compound	symmetry	theory	incompressibility [GPa]
trigonal Ga2TeSe	P3m1, No. 156	PBE+D3(BJ)	29
Co4Cu3Ag	P-6m2	EAM (force field)	136
monoclinic In6C3Te2S	Cm, No. 8	MACE-MPA-0 (machine-learned potential)	33
orthorhombic yttrium scandium aluminum nitride YSc2AlN4	Pmmm, No. 47	PET-OMAD-S (machine-learned potential)	196
In2Al2PAs3	Amm2	MACE-MPA-0 (machine-learned potential)	68
orthorhombic Al4PAs3	Pmm2, No. 25	GGA-PBEsol	75
monoclinic ZnCd3TeSSe2	Cm, No. 8	LDA	60
tetragonal Th2AsPTe2	P-4m2, No. 115	SevenNet-l3i5 (machine-learned potential)	72
Ta5SbAs3	Cm	PET-OMAD-S (machine-learned potential)	121
rhombohedral indium aluminum oxide InAl3O6	R3, No. 146	r²SCAN	225
In2AlGaS6	R3	GGA-PBEsol	91
tetragonal Cu2HgAgLa4Sb8	I-42m, No. 121	PET-MAD-S 1.6 (machine-learned potential)	61